DFT results

PBEsol gives SrNbNO2 (space group I4cm) a mean atomic volume of 13.1 Å³ per atom.

HSE06+D3(BJ) gives ScHBrI (space group R3m) a mean atomic volume of 20.3 Å³ per atom.